First-principles data

FeKO2 [I-42d], Pb replacing Fe, 1 of 8 replaced by PBEsol+SOC → net spin moment of the cell 3.993 μB, largest spin moment on one atom 3.465 μB, largest orbital moment on one atom, in size 0.020 μB
AlRuCrHf [F-43m], neutral Hf-on-Ru antisite, 32-atom supercell by PBEsol (remark: doubtful) → net spin moment of the cell 20 μB, largest spin moment on one atom 2.691 μB
InGa6P3As4 [R3m], Fe substituting for Ga (site 1 of 6), 1 in 18 by PBEsol (remark: doubtful: it relaxed to a cell whose proportions differ from the given one's by over 8%) → net spin moment of the cell 3.769 μB, largest spin moment on one atom 2.853 μB
BeLiN [P2_1/c], Ge replacing N, 1 of 16 replaced by r²SCAN+D3(BJ) → net spin moment of the cell 1 μB, largest spin moment on one atom 0.180 μB
Cs2NaAlF6 [Fm-3m], S substituting for F, 1 in 24 by PBEsol → net spin moment of the cell 1 μB, largest spin moment on one atom 0.602 μB
La2BaTe4 [Cmcm], Bi replacing Te (next to 2 Ba and 2 La), 1 of 16 replaced by optB86b-vdW → net spin moment of the cell 1.001 μB, largest spin moment on one atom 0.431 μB
BiLaLi2Se4 [P2/m], Sb replacing Se (next to 2 Bi, 1 La and 3 Li), 1 of 16 replaced by PBEsol (remark: doubtful) → net spin moment of the cell 0.111 μB, largest spin moment on one atom 0.040 μB
AlMnScS4 [Imma], neutral missing Sc atom, 28-atom supercell by LDA (remark: doubtful) → net spin moment of the cell 0.008 μB, largest spin moment on one atom 3.878 μB